* Zr2SnPtSe8 (zirconium tin platinum selenide), two-dimensional (2D) nanosheet: PET-OMAD-S (machine-learned potential) (remark: doubtful: the cell and its end members may not have kept one structure) E_mix (reference: ZrSnSe4 and ZrPtSe4 sheets of the same type) 5.915 meV/atom